1. RbMgCrF6 [P312]: PBEsol+DMFT largest paramagnetic-state d-shell local moment at long times 2.931 Bohr magnetons, largest instantaneous d-shell moment m_inst 3.013 Bohr magnetons